{"formula": "surface reaction Ta(HN(CH3)2)(NH2)(ads) → Ta(NH2)(ads) + HN(CH3)2(ads) on N-terminated ε-TaN(10-11)", "xc": "rev-vdW-DF2", "remark": "the barrier may be too low, as DFT didn't follow the whole path", "transition-state Ta–N bond length for the bond being broken [Å]": 3.39, "modulus of the imaginary harmonic frequency of the transition structure on a rigid slab [1/cm]": 56, "net Bader charge of the adsorbate at the transition state [e]": 0.72, "ΔZPE‡ (forward) [eV]": -0.07}
{"formula": "W adatom on free-standing single-layer hexagonal BN with a four-atom vacancy (one N plus its three nearest neighbours) and 6 O-substituted rim atoms", "case": "relaxed adsorption geometry", "xc": "r²SCAN+rVV10", "net Bader charge of W [e]": 0.08, "atomic moment of tungsten by Hirshfeld analysis [μ_B]": 5.60, "total spin moment of the cell [μ_B]": 6, "nearest-neighbour W–O distance [Å]": 3.13, "nearest-neighbour W–B distance [Å]": 3.43}
{"formula": "Ru_6 on fully CH3-terminated Si(111) (one CH3 on each top Si atom)", "case": "lowest-lying isomer found, unreacted with the support", "xc": "r²SCAN+rVV10", "remark": "this method missed its lab check; may include a change of the surface itself; an atom lies within the surface; includes the cost of raising sunken adatoms to the surface", "E_b/n relative to isolated adatoms (positive = attractive) [eV]": -1.39, "binding energy of one atom to the rest of the adsorbed cluster, relative to an isolated adatom (positive if bound) [eV]": -0.05}
{"formula": "4H-SiC", "sg": "P63mc", "case": "interstitial Ir, net spin 1 μB at charge +2 and 0 μB at charge +1, in a metastable form at charge +2", "xc": "r²SCAN", "remark": "one charge is never the lowest (negative U); such barriers missed their lab check, and real ones can be far lower", "classical barrier for hole capture at charge state +1 (configuration-coordinate diagram) [eV]": 0.09, "Marcus hole-capture barrier, q = +1 [eV]": 0.09}
{"formula": "a Ti vacancy in a stack of amorphous HfO2 between Ti3AlC(001) electrodes", "case": "in the electrode's outer plane at interface 1, at a site bonded to 4 Al + 1 C + 1 O, 7.2×10¹³ per cm²", "xc": "HSE06", "remark": "one site in one model; includes a wider rearrangement of the stack; run without spin; only its sign was checked against measurements", "Δφ_bn (positive if EWF rises) [eV]": 0.18}
{"formula": "a free-standing (001) film of 6 cation layers cut from brookite (Pbca) TiO2", "case": "indexed on a 9.2 × 5.4 × 5.1 Å cell, with 1 NH3 taken up on each face per 50 Å² cell", "xc": "r²SCAN+rVV10", "remark": "not checked against measurements; sensitive to the arrangement of H; the k-mesh can miss a band edge", "mean ionization potential (IP) of the top and bottom surfaces [eV]": 6.26, "mean of the top- and bottom-surface EAs [eV]": 3.68, "calculated bandgap (counting any surface states) [eV]": 2.59}
{"formula": "N2H4* → 2 NH2* on Cp-precovered Mo(110) (1.7 Cp/nm²)", "case": "1.75 nm² surface supercell", "xc": "harmonic transition-state theory on RPBE//rev-vdW-DF2", "log10 k_fwd (s⁻¹) at 200 °C": 11.9, "log10 k_fwd (s⁻¹) at 300 °C": 12.2, "log10 k_fwd (s⁻¹) at 400 °C": 12.4, "300 °C reverse rate constant per site at unit coverages, log10(k/s⁻¹)": -12.0}
{"formula": "monoclinic zirconia", "case": "oxygen divacancy, lowest formation energy configuration for each q", "xc": "r²SCAN", "remark": "not checked against measurements", "minimum principal component of the elastic dipole tensor for q = 0 (positive = expansive) [eV]": -4.3, "P_2 (q = 0), elastic dipole tensor eigenvalue with P_1 ≤ P_2 ≤ P_3 (positive for expansion) [eV]": 0.4, "elastic dipole tensor, max. principal value (q = 0, > 0 for expansion) [eV]": 1.2}